Calculated properties

RPBE predicts that Au diffusion along the Σ5 (310)[001] symmetric tilt grain boundary in fcc Cu (remark: the same calculation in r2SCAN missed its lab check) has a solute segregation energy from the preferred site in bulk copper (negative for binding) of -0.52 eV.